First-principles data

TaWMo2C4 (P3m1, no. 156), neutral Ta vacancy, periodic cell with 32 atoms | BLYP | D(E) averaged from about 0.4 eV below to about 0.4 eV above EF 0.249 states/eV per atom
La8Al2Ge (C2/m, no. 12) | HSEsol | D(E) averaged from about 0.4 eV below to about 0.4 eV above EF 0.802 states/eV per atom
Sc5Co2Te (Fmmm, no. 69), neutral Te-on-Co antisite, periodic cell with 32 atoms | SCAN | D(E) averaged from about 0.4 eV below to about 0.4 eV above EF 0.845 states/eV per atom
WRhAl2 (Cmmm) | r²SCAN | D(E) averaged from about 0.4 eV below to about 0.4 eV above EF 0.470 states/eV per atom | Voigt–Reuss–Hill shear modulus 79.51 GPa | Young's modulus E in the Hill approximation 211.3 GPa | Poisson's ratio (Voigt–Reuss–Hill average) 0.329 | vL (polycrystal) 5.617 km/s | aggregate shear-wave velocity VS 2.835 km/s
MgRuFeP2 (I-4m2, no. 119) | PBEsol | D(E) averaged from about 0.4 eV below to about 0.4 eV above EF 0.537 states/eV per atom
YCu4Al2 (I4/mmm), Au substituting for Cu, 1 in 16 | HSE06 | D(E) averaged from about 0.4 eV below to about 0.4 eV above EF 0.304 states/eV per atom
LaNi3Zn2 (P6/mmm, no. 191) | PBEsol | D(E) averaged from about 0.4 eV below to about 0.4 eV above EF 0.522 states/eV per atom
LaCe2Fe3Ge9 (Fmm2) | LDA (remark: doubtful: the average over energy may be far from the value at the Fermi level itself, and can even change the other way) | D(E) averaged from about 0.4 eV below to about 0.4 eV above EF 1.306 states/eV per atom
D022 Pd3In, Cu-on-Pd substitution (site 1 of 2), 1-in-24 replacement | PBEsol | D(E) averaged from about 0.4 eV below to about 0.4 eV above EF 0.501 states/eV per atom
W2RuAl5 (P4/mmm, no. 123), Zn-on-Al substitution (next to 8 Al and 4 W), 1-in-20 replacement | r²SCAN | D(E) averaged from about 0.4 eV below to about 0.4 eV above EF 0.528 states/eV per atom
Ba2ScTiO6 (Fm-3m), neutral O vacancy, 30-atom cell | r²SCAN | D(E) averaged from about 0.4 eV below to about 0.4 eV above EF 0.403 states/eV per atom | spin polarisation near the Fermi level -23.76 % | total spin magnetic moment of the cell 0.919 μ_B | maximum atom-resolved spin moment 0.106 μ_B
hexagonal Ni3Sn, Y-on-Sn substitution, 1-in-6 replacement | r²SCAN+SOC | D(E) averaged from about 0.4 eV below to about 0.4 eV above EF 0.836 states/eV per atom
NaAg2Tl3S6 (C2/m) | PBEsol | D(E) averaged from about 0.4 eV below to about 0.4 eV above EF 0.314 states/eV per atom | Voigt–Reuss–Hill shear modulus 24.04 GPa | Young's modulus E in the Hill approximation 63.30 GPa | highest zone-center phonon frequency of the computed cell 256.5 cm^-1 | E_mix (ref. AgTlS2 and NaTlS2, both R-3m) 11.68 meV per atom | Poisson's ratio (Voigt–Reuss–Hill average) 0.317
Fe5Pt3Ni2 (P4/mmm), Pd substituting for Ni, 25% Pd | r²SCAN | D(E) averaged from about 0.4 eV below to about 0.4 eV above EF 0.659 states/eV per atom | spin polarisation near the Fermi level -55.92 % | total spin magnetic moment of the cell 35.62 μ_B | maximum atom-resolved spin moment 3.251 μ_B
Ca2AgGa6Sn (P-4m2, no. 115), neutral Ag-on-Ca antisite, periodic cell with 30 atoms | HSE06 | D(E) averaged from about 0.4 eV below to about 0.4 eV above EF 0.200 states/eV per atom
SnNb2MoS8 (P3m1, no. 156) | r²SCAN+rVV10 (remark: doubtful) | D(E) averaged from about 0.4 eV below to about 0.4 eV above EF 0.245 states/eV per atom
Ru4CoNi3Al8 (I4/mmm, no. 139) | r²SCAN-L | D(E) averaged from about 0.4 eV below to about 0.4 eV above EF 0.246 states/eV per atom
D022 TaAl3 | BEEF-vdW | D(E) averaged from about 0.4 eV below to about 0.4 eV above EF 0.190 states/eV per atom
IrSn (P-3m1, no. 164), Al-on-Sn substitution, 1-in-18 replacement | PBEsol | D(E) averaged from about 0.4 eV below to about 0.4 eV above EF 0.438 states/eV per atom
ordered Zr0.25Ti0.75PtSi (Pm, no. 6), neutral Zr-on-Pt antisite (site 2 of 4), periodic cell with 24 atoms | v2-sregTM | D(E) averaged from about 0.4 eV below to about 0.4 eV above EF 0.514 states/eV per atom
TiSn2S4Te2 (Cm) | r²SCAN+D3(BJ) | D(E) averaged from about 0.4 eV below to about 0.4 eV above EF 0.212 states/eV per atom | Voigt–Reuss–Hill shear modulus 10.99 GPa | Young's modulus E in the Hill approximation 28.91 GPa | highest zone-center phonon frequency of the computed cell 347.5 cm^-1 | Poisson's ratio (Voigt–Reuss–Hill average) 0.316
ZrTaSi (P4/nmm, no. 129), neutral B interstitial, periodic cell with 24 atoms | r²SCAN | D(E) averaged from about 0.4 eV below to about 0.4 eV above EF 0.399 states/eV per atom
Y5Bi4Te (I4/m, no. 87), neutral Bi vacancy, periodic cell with 30 atoms | LDA | D(E) averaged from about 0.4 eV below to about 0.4 eV above EF 0.368 states/eV per atom
ordered BaAg2Ga1.5Al0.5 (C222, no. 21), In-on-Ag substitution (site 1 of 3), 1-in-12 replacement | HISS (remark: doubtful: the cells may differ in a second way, such as a distortion that only some of them made, so their differences needn't come from the stated change) | D(E) averaged from about 0.4 eV below to about 0.4 eV above EF 0.429 states/eV per atom